Computed values

Formula & Space group & Case & Method & Surface energy per unit area [J/m^2] \\
\hline
GeSi₃C₄(112̄0) & P6₃mc & - & r2SCAN+rVV10 & 2.88 \\
D022 TaAl3 & I4/mmm & (101) surface & DFT-r2SCAN & 2.04 \\
Mg₂Ni₂Ta₂O₉(101̄2) & P3̄c1 & - & r2SCAN+U & 1.25 \\
Mg₃Os₂O₈(201̄) & C2/m & - & DFT-r2SCAN & 1.08 \\